Computed values

At the r2SCAN+rVV10 level, the reaction 2 Sb (top layer) → Sb2(g) + a dimer vacancy (desorption of a group V dimer) at the two atoms of one dimer (bare Sb and bare Sb) on clean Sb-terminated Si(001)-(2×1) (2.36 nm² cell) (remark: not checked against measurements; for the first to leave a perfect terrace) shows a ΔE$_{rxn}$ (separated products) of 4.97 eV.
At the optB88-vdW//rev-vdW-DF2 level, the reaction HCOOH* → HCOO* + H* on Rh(211) precovered with 1.7 acac per nm² (1.78 nm² cell, acac: acetylacetonate) (remark: not checked against measurements) shows a reaction energy with each species adsorbed separately of -0.88 eV.
According to rev-vdW-DF2, the SiH$_{3}$CH$_{3}$* → SiH$_{2}$CH$_{3}$* + H* step on Ni-terminated δ-Ni$_{2}$Si(100), indexed with b < a < c, at an Cl precoverage of 5.7 nm⁻² (1.05 nm² cell) (remark: not checked against measurements; the layer rearranges into a higher form than its reference, and a lower one may exist) has a reaction energy with each species adsorbed separately of -0.15 eV.
At the rev-vdW-DF2//r2SCAN+rVV10 level, the etch step F(g) → F (on the site's own Ge), with the surface's Ge-Ge parted (the first reaction of F• near the Ge-Ge back bond of (*Ge)(*GeF)GeF2; once the site has reacted with 1 F2) on Ge(110) with one F on each top Ge atom (1.36 nm² cell) (remark: not checked against measurements) shows a reaction energy referenced to the separated reactants of -3.40 eV.